Computed values

Crystal; Symmetry; System; Functional; Remark; Result; observed
Ca6STeSe4; C2/m, no. 12; -; HSE06; -; calculated lowest direct band-gap energy E_dir 3.478 eV; -
BaCrNiAs2; I-4m2; +2.4% biaxial strain in the (100) plane; TASK; doubtful; calculated band gap 0.00 eV; -
AgAu4Sn; F-43m; -; PBEsol; -; bulk modulus K 123 GPa; -
WCaSe2O2; I4_1, no. 80; -; PET-OMAD-S (machine-learned potential); -; largest normal-mode wavenumber at the simulation cell's Brillouin-zone center 842.3 1/cm; -
AgAlO2; P63/mmc; +1.5% uniaxial strain along [1-100]; r2SCAN; -; "energy relative to the unstrained structure 2.034 meV/atom; uniaxial stress σ (positive in tension) 4.154 GPa"; -
SnTiMg2; P4/mmm, no. 123; -; PBEsol; -; intrinsic resistivity at 300 K 18.0 μΩ·cm; -
TaBa2O4; I4/mmm, no. 139; under an applied pressure of 2 GPa; optB88-vdW; without LO-TO splitting; ω_max(Γ) 563 1/cm; -
Mg2Ga2S3Te2; P-3m1; -; MACE-MPA-0+D3(BJ) (machine-learned potential); -; "Voigt–Reuss–Hill shear modulus 17.56 GPa; VRH-averaged elastic modulus E 45.85 GPa; C11 90.47 GPa; C12 38.04 GPa; C13 14.43 GPa; C33 56.47 GPa"; -
Al3Rh4Ti; P4/mmm, no. 123; -; HSE06; -; calculated band gap 0.00 eV; -
Sn2Cd2Sr; I4/mmm, no. 139; -; MACE-MPA-0 (machine-learned potential); without LO-TO splitting; ω_max(Γ) 143 1/cm; -
ordered ZnS0.2Te0.8; I-4m2, no. 119; -; PBEsol; -; "C13 43.37 GPa; C33 74.16 GPa; C44 33.45 GPa; ν_VRH 0.299; longitudinal sound speed in the polycrystalline material 3.985 km/s; polycrystalline transverse sound velocity 2.134 km/s"; -
SiGeO4; Cc; -; r2SCAN+rVV10; doubtful: it includes the strain energy of another functional's geometry; mixing enthalpy with respect to Ama2 GeO2 and Ama2 SiO2 11.62 meV/atom; -
NiPdCaP2; F222, no. 22; -; r2SCAN; -; near-Fermi-level density of states (DOS, window half-width ≈ 0.4 eV) 0.447 states/eV per atom; -
AuCuAl2Se4; I-4; -; SCAN+rVV10; -; calculated lowest direct band-gap energy E_dir 0.970 eV; -
ordered Cs0.75K0.25AgO; P1, no. 1; -; SevenNet-l3i5 (machine-learned potential); -; lowest Γ-point phonon frequency excluding acoustic modes (imaginary reported as negative) 23.66 1/cm; -
Co2NbV; P4/mmm; -; PBEsol; -; "near-Fermi-level density of states (DOS, window half-width ≈ 0.4 eV) 1.168 states/eV per atom; largest normal-mode wavenumber at the simulation cell's Brillouin-zone center 303.5 1/cm; mixing enthalpy with respect to P4/mmm CoV and P4/mmm CoNb 21.40 meV/atom"; -
HHgCl3; P-1; at 1.5 GPa; HSE06+D3; -; "a-axis lattice constant 3.898 Å; lattice constant b 7.219 Å; cell parameter along the c axis 8.743 Å; calculated density 4.362 g/cc; avg. NN distance rNN 1.900 Å; d_min(Cl–first shell) 1.293 Å"; -
Pd2TiMg; Fm-3m, no. 225; -; rVV10; -; lowest Γ-point phonon frequency excluding acoustic modes (imaginary reported as negative) 102.2 1/cm; -
Sr3TaN3; Cmcm; on the lattice of Ca3TaN3; HSE12s; -; calculated lowest direct band-gap energy E_dir 1.974 eV; -
ordered Hf0.25Zr0.25Ti0.5S2; P3m1, no. 156; -3% uniaxial deformation along [11-20]; MACE-MPA-0+D3(BJ) (machine-learned potential); without LO-TO splitting; ω_max(Γ) 357 1/cm; -
ordered In0.2Al0.8P0.8Sb0.2; R3m, no. 160; uniaxially strained by +3% along [11-20], zero transverse strain; r2SCAN; -; "avg. NN distance rNN 2.414 Å; d_min(P–first shell) 2.367 Å; distance from P to its farthest first-shell neighbor 2.540 Å"; -
Zn3Cd2SnTe6; P3m1, no. 156; -; GW (G₀W₀@r2SCAN); -; calculated lowest direct band-gap energy E_dir 1.646 eV; -
ordered MoSSe0.5Te0.5; Cm, no. 8; ε_biax = +2% in the (100) plane; PET-OMAD-S+D3(BJ) (machine-learned potential); -; lowest Γ-point phonon frequency excluding acoustic modes (imaginary reported as negative) 127.6 1/cm; -
Nb; Fddd; +1.5% biaxial strain in the (010) plane, other dimensions held; r2SCAN; -; calculated band gap 0.00 eV; unstrained Nb (phase not stated): band gap = 0 eV (a metal, no gap)